Calculated properties

At the DFT-r2SCAN level, NiAl2 (P-62m) shows a computed band gap of 0.00 eV. According to DFT-r2SCAN, MgMoN2 (P63/mmc) has a computed band gap of 0.84 eV. At the DFT-HSE06 level, NaSi<sub>2</sub>N<sub>3</sub> (#36) shows a computed band gap of 5.76 eV. According to DFT-HSE06, Pb(BF4)F (P-421m) has a computed band gap of 6.51 eV. At the r²SCAN+rVV10 level, MnBr<sub>3</sub> (#146) shows a computed band gap of 0.13 eV. At the DFT-HSE06 level, BaZrSi3O9 (P-6c2) shows a computed band gap of 6.52 eV. At the DFT-r2SCAN level, NiBe<sub>2</sub>B<sub>2</sub> (#139) shows a computed band gap of 0.00 eV. According to DD-r²SCANH with spin-orbit coupling, Ba2ZrS4 (I4/mmm) has a computed band gap of 1.76 eV. According to DFT-r2SCAN, CsReF<sub>5</sub> (#12) has a computed band gap of 2.03 eV. According to DFT-HSE06, LaB<sub>2</sub>O<sub>4</sub>Cl (#5) has a computed band gap of 6.63 eV. According to HSE06+D3, NaYI2F2 (Pmma, No. 51) has a computed band gap of 3.63 eV. At the DFT-PBEsol level, Li<sub>5</sub>Cr<sub>2</sub>H<sub>13</sub> (#12) shows a computed band gap of 0.54 eV. At the DFT-HSE06 level, SrCd<sub>2</sub>TeO<sub>6</sub> (#4) shows a computed band gap of 3.02 eV. At the r²SCAN+rVV10 level, LuAgTe<sub>2</sub> (#10) shows a computed band gap of 1.08 eV. According to DFT-HSE06, N2O6I2 (C2) has a computed band gap of 3.03 eV. According to DFT-r2SCAN, Ca<sub>2</sub>Bi (#139) has a computed band gap of 0.15 eV. According to DFT-HSE06, Li<sub>6</sub>CS (#123) has a computed band gap of 1.51 eV. At the DFT-HSE06 level, CdCo<sub>2</sub>O<sub>4</sub> (#227) shows a computed band gap of 3.74 eV. At the DFT-r2SCAN level, Tb<sub>2</sub>Ni<sub>3</sub>Sb<sub>4</sub> (#115) (remark: 4f levels left out) shows a computed band gap of 0.00 eV. At the DFT-r2SCAN level, BaPdZnP<sub>2</sub> (#119) shows a computed band gap of 0.00 eV. At the r²SCAN+rVV10 level, Cs<sub>2</sub>LiRhCl<sub>6</sub> (#225) shows a computed band gap of 1.56 eV. At the DFT-r2SCAN level, MnPtO<sub>3</sub> (#161) shows a computed band gap of 0.35 eV. At the DFT-HSE06 level, K<sub>2</sub>BeS<sub>2</sub> (#14) shows a computed band gap of 4.23 eV. According to DFT-HSE06, PbLu<sub>2</sub>O<sub>4</sub> (#63) has a computed band gap of 3.57 eV. At the r²SCAN+D4 level, WXeOF<sub>6</sub> (#1) shows a computed band gap of 4.05 eV. At the HSE06 with spin-orbit coupling level, Bi<sub>2</sub>Ge<sub>2</sub>Se<sub>5</sub> (#164) shows a computed band gap of 0.46 eV. At the r²SCAN+rVV10 level, Cs<sub>2</sub>Cd<sub>3</sub>Te<sub>4</sub> (#132) shows a computed band gap of 1.71 eV. Experiment gives Cs2Cd3Te4 (Ibam) a band gap of 2.45 eV (single crystal, direct, undoped). According to DFT-HSE06, ordered Ga<sub>2</sub>Se<sub>0.5</sub>S<sub>2.5</sub> (#1) has a computed band gap of 2.69 eV. According to DFT-r2SCAN, Li<sub>2</sub>CdSi (#216) has a computed band gap of 0.25 eV. According to DFT-HSE06, ScNiAs (#62) has a computed band gap of 0.00 eV. At the DFT-HSE06 level, BaSnS<sub>2</sub> (#9) shows a computed band gap of 2.27 eV. As measured, BaSnS2 (monoclinic, P21/c) has a band gap of 2.4 eV. According to r²SCAN+U, Y<sub>2</sub>MnCrO<sub>7</sub> (#74) has a computed band gap of 0.58 eV.